- H2(H3C)Si-OH molecule: ωB97M-V (PySCF) reaction energy with an F atom -1.194 eV